Calculated properties

1. LaCdTl (P63/mmc): r2SCAN meta-GGA Vzz(La) -1.03 ×10²¹ V/m², EFG asymmetry parameter η at the La site 0.00, La NQCC (absolute value) 5.15 MHz, La NQR frequency ν_NQR (highest line) 1.10 MHz, Vzz(Cd) 9.80 ×10²¹ V/m², EFG asymmetry parameter η at the Cd site 0.00
2. MgV4O8 (C2): HSE06 hybrid DFT largest magnitude of the magnetisation integrated over one V-centred atomic sphere 1.44 Bohr magnetons